Calculated properties

O13 P2 W3 (space group Pnma) by r²SCAN+rVV10 → min. plasma freq. over all directions 1.36 eV, ω_p,max 3.10 eV, rms Fermi velocity 3.53 10⁵ m/s, product of bulk resistivity and electron mean free path 40.3 10⁻¹⁶ Ω m², ρ_0λ along the optimal transport axis 24.2 10⁻¹⁶ Ω m², product of bulk resistivity and mean free path along the least favourable axis 81.3 10⁻¹⁶ Ω m²
Bi2 Mn2 Sr1 (space group P-3m1) by HSE06 → net magnetic moment μ 0.00 μB per atom
Bi5 Mg14 Sm5 (space group P4/mmm) by r²SCAN → crystallographic density D_x 5.53 g/cc, formation energy ΔE_cp relative to the most competing phases 46 meV/atom, DOS at the Fermi level 0.35 per eV per atom
Pd3 S1 (space group Cmcm) by LDA → mean atomic volume 14.8 Å³/atom
Ag2 O3 Si1 (space group P212121) by HSE06 with spin-orbit coupling → electron density-of-states effective mass on the n side 0.50 m_0, calculated minimum direct gap minus fundamental gap 0.00 eV
Ag1 Li2 Pd1 (space group Fm-3m) by r²SCAN → heat of formation -0.30 eV per atom
Ga1 In2 S3 Si1 (space group P-3m1) by HSE06+D3 → mean atomic volume 23.2 Å³/atom
In1 Se3 Zr1 (space group R-3) by r²SCAN → shear modulus G 13 GPa, E 32 GPa
B6 Mg2 Ti1 (space group Pbam), (101) face by r²SCAN → E_surf 2.35 J/m²
ordered BeSe0.8S0.2 (space group P3m1) by r²SCAN+rVV10 → crystallographic density D_x 3.95 g/cc, formation energy ΔE_cp relative to the most competing phases 11 meV/atom, cohesive energy of the solid 4.32 eV per atom
Ga3 Mo2 Se11 W2 (space group C2) by r²SCAN+rVV10 → heat of formation -0.67 eV per atom
InTe (space group Fm-3m) by r²SCAN → reflectance contrast between polarisations at 633 nm 0 points